Simulation summary

Q: What does r2SCAN meta-GGA give for Rb3Rh2H9 in #194?
A: The mean Bader charge (Rb) is 0.82 e, the mean Bader charge (Rh) is 0.18 e and the mean Bader charge (H) is -0.32 e.

Task: estimate the r2SCAN+rVV10 result for CaMn2Sb2 in #164.
Answer: mean Bader charge (Ca) 1.43 e, mean Bader charge (Mn) 0.73 e and mean Bader charge (Sb) -1.45 e